DFT results

orthorhombic Li₂Ce₂Ge₃ (space group Cmcm) by r²SCAN => Ce 5d partial density of states at the Fermi level per eV per Ce atom 0.27, Ce 4f partial density of states at the Fermi level per eV per Ce atom 0.55, Ge 4s partial density of states at the Fermi level per eV per Ge atom 0.007, Ge 4p partial density of states at the Fermi level per eV per Ge atom 0.17
tetragonal LaCu₈Al₄ (space group I4/mmm) by r²SCAN => La 5d partial density of states at the Fermi level per eV per La atom 1.01, La 4f partial density of states at the Fermi level per eV per La atom 0.067, Cu 3d partial density of states at the Fermi level per eV per Cu atom 0.11, Al 3p partial density of states at the Fermi level per eV per Al atom 0.39